Computed values

orthorhombic NiCeC2 (Amm2) | B3LYP | magnetization M 0.27 Bohr magnetons per atom
cubic Bi4Pd3Ce3 (I-43d) | DFT (PBEsol) | magnetization M 0.00 Bohr magnetons per atom